scalar-relativistic ωB97M-V predicts that a pair of neutral Sr and Lu atoms in vacuum (lowest electronic state found, head-on collision, by centre-of-mass energy) (remark: not checked against measurements) has a r$_{min}$ at 1 eV of 2.675 Å, a r$_{min}$ at 3 eV of 2.265 Å, a r$_{min}$ at 10 eV of 1.846 Å, a r$_{min}$ at 30 eV of 1.514 Å, a r$_{min}$ at 100 eV of 1.191 Å and a r$_{min}$ at 300 eV of 0.933 Å.
scalar-relativistic r²SCAN predicts that a pair of neutral Al and Ca atoms in vacuum (lowest electronic state found) has an energy gap between the two lowest electronic configurations found at 0.8 Å of 0.04 eV, an energy gap between the two lowest electronic configurations found at 0.9 Å of 0.55 eV, an energy gap between the two lowest electronic configurations found at 1 Å of 0.85 eV, an energy gap between the two lowest electronic configurations found at 1.1 Å of 0.11 eV, an energy gap between the two lowest electronic configurations found at 1.2 Å of 0.36 eV and an energy gap between the two lowest electronic configurations found at 1.3 Å of 0.47 eV.
B2GP-PLYP-D3(BJ)//ωB97X-D3(BJ) predicts that the gas-phase dissociative electron attachment e⁻ + MoOCl(NEtMe) → MoO(NEtMe)⁻ + Cl (remark: not checked against measurements; a ground state's spin is unsure; spin-contaminated) has a thermodynamic threshold (T = 0 K) of 3.78 eV.
LAK on r²SCAN geometries gives an In atom (bonded to 5 O; 3.90 Å from the defect) at an O vacancy holding one H (charge -1; as H on metal; the missing O was bonded to 1 In and 2 Ga; nearest metals Ga at 1.8 Å, In at 2.1 Å, Ga at 2.7 Å, In at 3.2 Å and Zn at 3.3 Å) in amorphous In-Ga-Zn-O (In:Ga:Zn = 2:1:1) (remark: such values missed their lab check, which had only other elements; a learned potential made the glass; it may ionize in a larger cell; metals trap two of the electrons, and in HSE06 such forms are almost never as stable as charge +1; includes a lasting rearrangement of the glass) a ¹¹⁵In quadrupole coupling C_Q (eQV_zz/h) of -259 MHz.
RPBE//rev-vdW-DF2 predicts that the reaction Co(Me-amd)2(g) + AlI3(g) → CoAl(s) + 2 CH3CN(g) + 2 HCN(g) + H2(g) + 3/2 I2(g) + 2 CH4(g) (Me-amd: N,N'-dimethylacetamidinate) (remark: this method missed its lab check, putting depositions too far uphill) has a ZPE-uncorrected reaction energy (electronic energies only) of 2.80 eV, a free energy change of the reaction at 200 °C, 1 bar of each gas of -2.04 eV, a free energy change of the reaction at 300 °C, 1 bar of each gas of -2.91 eV and a free energy change of the reaction at 400 °C, 1 bar of each gas of -3.77 eV.
one-shot HSE06 on r²SCAN+rVV10 orbitals and geometries predicts that a free-standing (011) film of 8 cation layers cut from monoclinic (P21/c) ZrO2 (with 3 HF taken up on each face per 38 Å² cell) (remark: not checked against measurements; sensitive to the arrangement of H) has an ionisation energy change ΔIE from the bare film (bulk band-edge reference, two-face average) of 1.55 eV.
rev-vdW-DF2 on r²SCAN+rVV10 geometries predicts that one He atom in amorphous-phase Al$_3$O$_3$N (at one cell's bottleneck, in a ring of 5 Al, 1 N and 4 O atoms, centred 1.67 Å from the nearest atom of the undisturbed glass, closest contact He to O 1.93 Å) (remark: not checked against measurements; a learned potential made the glass) has a permeation barrier (highest point on the lowest-barrier path through the glass, relative to the free gas) of 1.98 eV and an activation energy for diffusion, from the most stable site to the top of the easiest path through the glass of 1.58 eV.
HSE06-D3//r²SCAN+rVV10 predicts that adsorbed MoF$_6$ on the Si$_{0.5}$Ge$_{0.5}$(100)-2×1 surface with singly Cl-terminated dimers (one Cl per dimer atom) (coverage 0.82 per nm², intact) (remark: not checked against measurements; the gap nearly closes, so it's sensitive to the cell and method; one random arrangement of the alloy) has an E$_{ad}$ (negative values indicate attraction to the surface) of -0.28 eV.